Computed values

Calculations on LiAgTe (space group P4/nmm) with r²SCAN+rVV10 yield a wavenumber of the lowest optical phonon at the Γ point of 48 cm^-1 and a maximum phonon frequency ω_max at Γ (with NAC) of 298 cm^-1. Calculations on Ca4TiN4 (space group P-1) with an independent-particle absorption spectrum (r²SCAN, shifted to HSE06's gap) yield a birefringence value (Δn) at λ = 589 nm of 0.080, a n at 589 nm of 2.52 and a computed offset of the absorption edge above Eg of 0.46 eV. With DFT (r2SCAN), we obtain for Y2CF2 (space group R-3m) (temperature: 600, doping: 20) a ratio of best-axis to polycrystalline power factor (n-type) of 1.46. Calculations on BaGe7P12 (space group R-3) with Boltzmann equation in r²SCAN yield a κl,avg at room temperature (r²SCAN) of 3.71 W/(m·K). Calculations on L21 Ru2NbGa with DFT (r2SCAN) yield a G-modulus of 124 GPa and a tensile modulus of 320 GPa. With r²SCAN, of the electrons alone, at long wavelengths, we obtain for ordered K0.5Na0.5VO3 (space group C2/c) an index of refraction of 1.759 and a birefringence of 0.178. With r²SCAN, of the electrons alone, at long wavelengths, we obtain for Li3Ba2F7 (space group P-421m) an index of refraction of 1.449 and a birefringence of 0.029. Calculations on NaIr3O9 (space group P-3m1) with DFT (r2SCAN) yield a spin polarization of the current (negative for minority spin) of -75 %, a lowest plasma frequency ωp along any direction of 2.30 eV, a maximum plasma frequency over all directions of 2.60 eV, a product of bulk resistivity and electron mean free path of 30.7 10⁻¹⁶ Ω m², a resistivity × electron MFP, best axis of 27.7 10⁻¹⁶ Ω m² and a resistivity × electron MFP, worst axis of 32.5 10⁻¹⁶ Ω m².